Calculated properties

Compound, Symmetry, System, Theory, Cubic forces at classical thermal displacements percent of harmonic, Four phonon percent of heat carrying phonons scattering, Tunnelling percent of conductivity
In2SnTe, "I-42d, tetragonal", absolute temperature 600 K, r2SCAN+rVV10, 29, 33, 7
NaLiNb2Se4, "P-3m1, trigonal", absolute temperature 600 K, r2SCAN, 22, 13, 5